First-principles data

TaGe<sub>2</sub> (P3<sub>1</sub>12), neutral V<sub>Ge</sub>, 27-atom cell / GGA-PBEsol / mean density of states in a window of roughly ±0.4 eV centred on E<sub>F</sub>: 0.336 states/eV per atom